Calculated properties

We ran DFT-PBEsol on Ba1 Pd1 S2 in Cmcm (biaxial ε<sub>∥</sub> = -1%, (001) plane) and found that its strain energy is 1.854 meV/atom and its mean in-plane normal stress in the tension-positive convention is -1.144 GPa.